Simulation summary

Within HSE06 hybrid DFT, Mg2CdHg4S7 [R3m] (+1.5% equibiaxial strain in (0001)) is found to have an out-of-plane strain ε_⊥ for the (0001) orientation of -1.243 %.
Within r2SCAN meta-GGA, MgRh5 [P-62m] (+2% equibiaxial strain in (0001)) is found to have an out-of-plane strain ε_⊥ for the (0001) orientation of -1.375 %.
TlSiS3 [P-31m] (+1% equibiaxial strain in (0001)) was studied in r2SCAN+D3(BJ), where its out-of-plane strain ε_⊥ for the (0001) orientation equals -0.509 %.
MgMoN2 [P6_3/mmc] (+2% equibiaxial strain in (0001)) was studied in GGA-PBEsol, where its out-of-plane strain ε_⊥ for the (0001) orientation equals -0.652 %.
In2AlN3 [P-3m1] (+0.8% equibiaxial strain in (0001)) was studied in r2SCAN meta-GGA, where its out-of-plane strain ε_⊥ for the (0001) orientation equals -0.340 %.
Within HSE06 hybrid DFT, ordered Mg0.25Hg0.25Zn0.5Te [P3m1] (-2% equibiaxial strain in (0001)) is found to have an out-of-plane strain ε_⊥ for the (0001) orientation of 1.284 %.
Within r2SCAN meta-GGA, ordered Sn0.4Ge0.2Si0.4 [R-3m] (+0.8% equibiaxial strain in (0001)) is found to have an out-of-plane strain ε_⊥ for the (0001) orientation of -0.350 %.
Within r2SCAN meta-GGA, CaMg5P4 [P-3m1] (+0.8% biaxial strain in the (0001) plane) is found to have an out-of-plane strain ε_⊥ for the (0001) orientation of -0.436 %.
Within r2SCAN meta-GGA, AlBN2 [P3m1] (-1% equibiaxial strain in (0001)) is found to have an out-of-plane strain ε_⊥ for the (0001) orientation of 0.341 %.
Within GGA-PBEsol, ScIn2AlN4 [R-3m] (+3.6% biaxial strain in the (0001) plane) is found to have an out-of-plane strain ε_⊥ for the (0001) orientation of -1.717 %.
Within r2SCAN meta-GGA, AcKSe2 [R-3m] (-1% equibiaxial strain in (0001)) is found to have an out-of-plane strain ε_⊥ for the (0001) orientation of 0.845 %.
Ag2ZrCl6 [R-3] (-2% equibiaxial strain in (0001)) was studied in r2SCAN+D3(BJ), where its out-of-plane strain ε_⊥ for the (0001) orientation equals 2.154 %.
Within r2SCAN meta-GGA, Ca3S2Te [P-3m1] (-2.25% biaxial strain in the (0001) plane) is found to have an out-of-plane strain ε_⊥ for the (0001) orientation of 1.608 %.
TlSbTeO6 [P312] (-1% equibiaxial strain in (0001)) was studied in r2SCAN meta-GGA, where its out-of-plane strain ε_⊥ for the (0001) orientation equals 0.983 %.
Within r2SCAN+rVV10, ordered TiS0.4Se1.2Te0.4 [P3m1] (+1% equibiaxial strain in (0001)) is found to have an out-of-plane strain ε_⊥ for the (0001) orientation of -0.647 %.
Within r2SCAN meta-GGA, calcium oxide [P6_3/mmc] (-0.75% equibiaxial strain in (0001)) is found to have an out-of-plane strain ε_⊥ for the (0001) orientation of 0.150 %.